Calculations on RhCu2 (space group Immm) with PBEsol yield a formation energy of 0.1 eV per atom.